Crystal, Space group, Functional, Remark, Alloy formation energy referenced to the Ia-3 phases of silicon and germanium [meV atom⁻¹]
Si3Ge5, "P1, #1", TPSS, doubtful: it includes the strain energy of another functional's geometry, 30.08